DFT results

DFT-r2SCAN gives an O vacancy plus 2 H close to the interface between Al2O3 and 4H-polytype SiC(0001) (depth 0.8 Å in a-Al2O3 from interface 1, on Si-face 4H-SiC (0001)) (remark: one site in one model; this method missed its lab check) a Si-H bond length, charge state +2 of 1.537 angstrom, a Si-H stretch harmonic vibrational frequency in the +2 charge state of 1910 1/cm, a Si-H stretch wavenumber with anharmonic correction, charge +2 of 1841 1/cm, a harmonic ν(Si-D) at q = +2 of 1375 1/cm and an anharmonic fundamental Si–²H stretch wavenumber, charge state +2 of 1338 1/cm.

ωB97X-D3(BJ) gives gaseous Pt(CO)2(thf)⁺ (doublet, cation of: dicarbonyl(tetrahydrofuran)platinum) a ZPVE of 3.686 eV.

DFT-PBEsol predicts that Al diffusion along the coincidence interface of Ru(0001) with Ti-terminated TiN(111) (matched at 16:13 surface cells, rotated by 13.9°, TiN strained by 0.3% and 0.3%) (remark: the same calculation in r2SCAN missed its lab check; an idealized interface) has a Q = E_f + Em along [2-1-10] (E_f = 0 if no defect must form) of 3.86 eV, a Q = E_f + Em along [01-10] (E_f = 0 if no defect must form) of 3.86 eV, a change in diffusion activation energy from bulk to boundary (direction of lowest activation energy) of -1.18 eV and a Qgb,min − Q_bulk + E_seg of -1.50 eV.

r2SCAN+rVV10 predicts that a 5-atom Sb cluster on TiN(111), with a full layer of F in the places of the next N (lowest heaped or upright form) (remark: an idealized termination) has a smallest Sb-Sb separation within the cluster of 2.80 angstrom, a shortest interatomic distance to F in the surface of 3.39 angstrom, a cluster net charge from Bader analysis of 0.10 e, a cluster net spin magnetic moment from Hirshfeld analysis of 1.0 μB and an adhesion energy from a single-point free-cluster reference at the supported geometry (positive if bound) of 0.58 eV.

LDA on PBEsol geometries predicts that bromine atoms randomly occupying aluminum lattice sites in Al (Fm-3m, no. 225) (concentration of 2.9 per 100 host sites) (remark: many defects may have changed form on relaxing) has a density of states at the Fermi level of 0.41 states/(eV atom).

harmonic transition-state theory on optB88-vdW//rev-vdW-DF2 gives the reaction Rh(EtCp)(chd)* + O* → Rh(cyclo[C(CHCH3)CHCHCHCH])(chd)* + OH* on Rh(211) precovered with 7.9 O per nm² (1.78 nm² cell, chd: 1,3-cyclohexadiene) (remark: the same calculation in rev-vdW-DF2 missed its lab check on clean surfaces' barriers; the layer rearranges into a higher form than its reference, and a lower one may exist; an adsorbate's ring lies on the surface, and has nearly left its metal; may be too fast, as any rise to the separated fragments isn't counted) a log10(kf/s⁻¹) at 200 °C, per site at unit coverages of 2.1, a log10(kf/s⁻¹) at 300 °C, per site at unit coverages of 4.1 and a log10(kf/s⁻¹) at 400 °C, per site at unit coverages of 5.5.

r2SCAN on r2SCAN+rVV10 geometries gives one Xe atom in a-GeSe2 (site of lowest insertion energy in one supercell, nearest atom of the unperturbed glass 3.31 Å from its center, tightest contact Xe–Se 3.61 Å) (remark: not checked against measurements; a learned potential made the glass) an insertion energy (from the gas phase, negative when bound) of 0.28 eV.

HISS gives a defect pair of a B-for-Si substitution and Si on the N site (BSi–SiN) in β-Si3N4 (N site with 3 Si ligands, mean bond length 1.73 Å, net spin moment 1 μB when the charge is +1 and 0 μB when it is 0) (remark: the same atoms are lower as another defect; such barriers missed their lab check, and real ones can be far lower) a Marcus barrier for conduction-band electron capture by the +1 charge state of 2.49 eV and a Marcus barrier for hole capture in charge state 0 of 0.22 eV.